Calculated properties

ZnBeSe2 [P-4m2] by HSE06 -> calculated Eg (direct) 3.534 eV
CdSe [P42/mnm] by r2SCAN -> calculated Eg (direct) 1.195 eV [experiment: CdSe (hexagonal, P63mc): band gap 1.7 eV]
tetragonal scheelite VBiO4 [I4_1/a] by PBEsol+SOC -> calculated Eg (direct) 2.059 eV
Sn4S7Se [R3m], at 3 GPa by sX-LDA -> calculated Eg (direct) 1.331 eV
SnPb3Se3Te [R3m], (0001) plane strained biaxially by -2% by HSE06 -> calculated Eg (direct) 0.661 eV
Au2LaRbBr6 [R3] by GW (G₀W₀@HSE06) -> calculated Eg (direct) 1.687 eV
PtSe2 [Fd-3m] by mBJ -> calculated Eg (direct) 1.360 eV
Al5As3Sb2 [R3m], on the lattice of Ga5As3Sb2 by HISS -> calculated Eg (direct) 1.839 eV